Simulation summary

## amorphous InGaZnO4 of low density (5.24 g/cm³), O atom (of a hydroxyl; neighbours In at 2.14 Å (which has 5 O), In at 2.16 Å (5 O), Zn at 2.26 Å (5 O); H at 0.984 Å; 0.98 Å from the defect) at interstitial H (charge +1; as a hydroxyl; nearest metals In at 2.6 Å, Zn at 2.6 Å, Ga at 2.7 Å, In at 2.8 Å and Zn at 2.8 Å), 1 eV broadening, energy scale calibrated to ZnO's measured peak
r2SCAN with half a core hole results
remark: such values missed their lab check; a learned potential made the glass
onset energy of the oxygen K-edge NEXAFS spectrum at the 0.25 Mb level: 533.52 eV
E_centroid (O K-edge XAS, 528–548 eV): 539.90 eV
O K-edge XANES peak energy (peak 1 of 2): 535.2 eV
E_peak (O K-edge XAS, 2nd of 2 peaks): 540.0 eV